Calculated properties

## Nb3Fe7CoAl in P3m1, neutral Fe vacancy (next to 1 Co and 5 Fe), 36-atom cell
r²SCAN results
remark: not the ground state
mean outward relaxation of the nearest neighbours around the defect: -0.102 Å
maximum host-atom displacement: 0.168 Å

## Zr4NbCN4 in R-3m, rhombohedral, neutral C antisite on the N site (C(N)) (next to 6 Zr), 30-atom supercell
r²SCAN results
mean outward relaxation of the nearest neighbours around the defect: -0.015 Å
maximum host-atom displacement: 0.040 Å

## La4GePTe2 in P2/m, monoclinic, neutral missing La atom (v(La)) (next to 1 Ge, 2 P and 3 Te), 32-atom supercell
r²SCAN results
mean outward relaxation of the nearest neighbours around the defect: 0.095 Å
maximum host-atom displacement: 0.200 Å

## Ca4HfNb3N8 in R-3m, rhombohedral, neutral Nb antisite on the Ca site (Nb(Ca)) (site 1 of 2), 32-atom supercell
r²SCAN results
mean outward relaxation of the nearest neighbours around the defect: -0.100 Å
maximum host-atom displacement: 0.111 Å